Calculated properties

Q: What does r²SCAN give for Ni$_4$Zr$_3$Si$_2$ (P-62m)?
A: The λ at the reflectance dip is 460 nm and the R at the reflectance dip is 45 %.

Task: estimate the r²SCAN result for Cu2RuGa (P4/mmm).
Answer: λ at the reflectance dip 420 nm and R at the reflectance dip 45 %

Task: estimate the r²SCAN result for ZnNiGe (I4/mmm).
Answer: λ at the reflectance dip 720 nm and R at the reflectance dip 57 %

Q: What does r²SCAN give for Sn$_4$PdLa$_2$ (Amm2)?
A: The λ at the reflectance dip is 460 nm and the R at the reflectance dip is 45 %.

Task: estimate the r²SCAN result for In$_4$Pd$_4$Sc$_3$ (Immm).
Answer: λ at the reflectance dip 450 nm and R at the reflectance dip 45 %

Q: What does r²SCAN give for Pd3S (Cmcm)?
A: The λ at the reflectance dip is 490 nm and the R at the reflectance dip is 36 %.

Q: What does r²SCAN give for PtCr$_2$MoN (P4/mmm)?
A: The λ at the reflectance dip is 400 nm and the R at the reflectance dip is 48 %.

Task: estimate the r2SCAN+rVV10 result for BaEuCu2Sb2 (P-3m1).
Answer: λ at the reflectance dip 400 nm and R at the reflectance dip 32 %

Q: What does r²SCAN give for Al$_4$Ga$_4$Mn$_4$Y (I4/mmm)?
A: The λ at the reflectance dip is 550 nm and the R at the reflectance dip is 47 %.

Task: estimate the r²SCAN result for Al$_5$Ti (Cmmm).
Answer: λ at the reflectance dip 610 nm and R at the reflectance dip 62 %

Task: estimate the r²SCAN result for La3RhPd2Sn3 (P-62m).
Answer: λ at the reflectance dip 410 nm and R at the reflectance dip 44 %

Task: estimate the r²SCAN result for GaAg$_4$Mg (P4/mmm).
Answer: λ at the reflectance dip 630 nm and R at the reflectance dip 71 %

Q: What does r²SCAN give for Ga$_2$Zn$_2$Ca$_2$Sr (R-3m)?
A: The λ at the reflectance dip is 420 nm and the R at the reflectance dip is 45 %.

Task: estimate the r²SCAN result for Al$_2$RhLa (Cmcm).
Answer: λ at the reflectance dip 500 nm and R at the reflectance dip 46 %

Task: estimate the r²SCAN result for Sn$_3$AlAg$_4$Sr$_2$ (P-4m2).
Answer: λ at the reflectance dip 490 nm and R at the reflectance dip 39 %

Q: What does r²SCAN give for LaScCu2Si2 (P-3m1)?
A: The λ at the reflectance dip is 400 nm and the R at the reflectance dip is 38 %.

Task: estimate the r2SCAN+rVV10 result for Bi$_2$Sc$_2$Sr$_2$S (I4/mmm).
Answer: λ at the reflectance dip 410 nm and R at the reflectance dip 36 %

Q: What does r²SCAN give for AlIr$_3$Sc$_4$ (P4/mmm)?
A: The λ at the reflectance dip is 460 nm and the R at the reflectance dip is 31 %.

Q: What does r²SCAN give for Zn$_2$Ir$_4$TiMg (P4/mmm)?
A: The λ at the reflectance dip is 650 nm and the R at the reflectance dip is 48 %.

Q: What does r²SCAN give for AuAg$_2$Mg$_4$ (R-3m)?
A: The λ at the reflectance dip is 470 nm and the R at the reflectance dip is 72 %.

Q: What does r²SCAN give for ZnRh$_6$Sc$_5$ (Immm)?
A: The λ at the reflectance dip is 420 nm and the R at the reflectance dip is 33 %.

Q: What does r²SCAN give for CuCaAs$_2$ (Pnma)?
A: The λ at the reflectance dip is 670 nm and the R at the reflectance dip is 31 %.

Task: estimate the r2SCAN+rVV10 result for La$_4$Sr$_2$Sb$_3$N$_2$ (I4/mmm).
Answer: λ at the reflectance dip 720 nm and R at the reflectance dip 30 %

Task: estimate the r²SCAN result for Zr$_3$C$_2$Bi (P6$_3$/mmc).
Answer: λ at the reflectance dip 480 nm and R at the reflectance dip 40 %